First-principles data

DFT (PBEsol) predicts that the (11-20) surface of RhNiCu2 (R-3m) (5.1 Å film) has a net magnetization of 0.3 μ_B/atom.

DFT (LDA) gives a neutral vacancy on the magnesium sublattice in CaMg2S3 (Immm) (supercell of 30 atoms) (remark: doubtful: the moment doesn't fit the electron count, so bands are partly filled on this k-mesh) a total magnetic moment per cell of 0.996 μB and a largest atomic spin magnetic moment of 0.197 μB.

PET-OMat-S (machine-learned potential) predicts that Co3Ge3Ti2W (Amm2) has a G_VRH of 82.20 GPa, a Young's modulus E in the Hill approximation of 214.9 GPa, a Poisson's ratio (Voigt–Reuss–Hill average) of 0.307, a longitudinal sound speed in the polycrystalline material of 5.695 km s⁻¹, a transverse wave speed c_T in a polycrystalline solid of 3.005 km s⁻¹ and a Debye temperature from elastic constants of 418.4 K.

DFT (r2SCAN) predicts that a neutral O interstitial in ScPd14Ag (P4/mmm) (32-atom cell) has a maximum atomic displacement in the host lattice of 0.278 Å.

r²SCANh predicts that CuO7P2Zn (C2) (remark: doubtful) has a calculated widest DOS gap near the Fermi level E_F of 2.703 eV.

PET-MAD-S 1.6 (machine-learned potential) gives an InPd2Th2(100) slab (P4/mbm) (7.8 Å thin film) a surface energy σ of 1.5 J m⁻².

HSEsol+SOC gives a neutral Zr-on-Hf antisite (5-fold site) in a sheet of Hf4ZrS8Te2 (30-atom cell) an IP of 5.5 eV.

DFT (r2SCAN) predicts that TiTa2C2 (C2/c) has a shortest interatomic distance of 2.107 Å.

hybrid DFT (HSE06) gives a Mg3Pd2RuSn3(10-10) slab (P-62m) (13.1 Å thin film) (remark: doubtful: it includes the strain energy of another functional's geometry) a surface energy σ of 1.1 J m⁻².

HISS predicts that an Au2Nb3(110) slab (I4/mmm) (7.2 Å thin film) has an electronic DOS in a window of about ±0.2 eV centered on the Fermi energy of 0.549 states/eV per atom.

SG4 predicts that Ba2Zr3O8 (C2/m) has an average high-frequency dielectric constant of 4.017 and an orientationally averaged refractive index in the long-wavelength limit of 2.004.

DFT (PBEsol) predicts that Ag3Al4Zn4 (P-1) has a frequency of the lowest Γ-point optical mode (negative values denote imaginary frequencies) of 62.73 cm^-1.